When rutile MgF₂ [P4₂/mnm] ((001) in-plane biaxial strain of -3%) is calculated with r²SCAN, the lowest optical phonon frequency at Γ (imaginary shown as negative) is 43.61 cm⁻¹.
When InGaAl₅As₇ [R3m] is calculated with GGA-PBEsol, the lowest optical phonon frequency at Γ (imaginary shown as negative) is 31.75 cm⁻¹.
When C₉H₈BrNO [P-1] (P = 8 GPa) is calculated with MACE-MPA-0+D3(BJ) (machine-learned potential), the lowest optical phonon frequency at Γ (imaginary shown as negative) is 74.27 cm⁻¹.
We ran PET-OMat-S (machine-learned potential) on Lu₂IrCo [P4/mmm] and found that its lowest optical phonon frequency at Γ (imaginary shown as negative) is 80.26 cm⁻¹.
When UNiBi₂ [P4/nmm] is calculated with PET-OMat-S (machine-learned potential) (remark: not the ground state), the lowest optical phonon frequency at Γ (imaginary shown as negative) is 31.44 cm⁻¹.
When Hf₃Pd₂Al₃ [P-62m] is calculated with PET-MAD-S 1.6 (machine-learned potential), the lowest optical phonon frequency at Γ (imaginary shown as negative) is 82.93 cm⁻¹.
We ran PET-OMat-S (machine-learned potential) on KCoO₂ [P6₃/mmc] and found that its lowest optical phonon frequency at Γ (imaginary shown as negative) is 78.82 cm⁻¹.
We ran GGA-PBEsol on NiSi₂ [Fm-3m] and found that its lowest optical phonon frequency at Γ (imaginary shown as negative) is 310.0 cm⁻¹.